Simulation summary

tetragonal TbPd2Si2 [I4/mmm] by DFT-r2SCAN → spectral extent of optical hyperbolicity 0.00 eV
rhombohedral U2Ru3Be [R-3m] by DFT-r2SCAN → spectral extent of optical hyperbolicity 0.00 eV
hexagonal Mg3Au [P6_3cm] by DFT-r2SCAN → spectral extent of optical hyperbolicity 0.00 eV
orthorhombic PdPtCuGa [Pmmm] by DFT-r2SCAN → spectral extent of optical hyperbolicity 0.00 eV